{"formula": "Al3AgTi2", "sg": "No. 65", "xc": "EAM (force field)", "remark": "doubtful: it relaxed to a cell whose proportions differ from the given one's by over 8%", "volume [Å³/atom]": 17.4}
{"formula": "ordered Si0.5Ge0.5", "sg": "No. 166", "case": "+1% biaxial strain parallel to (11-20)", "xc": "DFT (r2SCAN)", "volume [Å³/atom]": 21.7}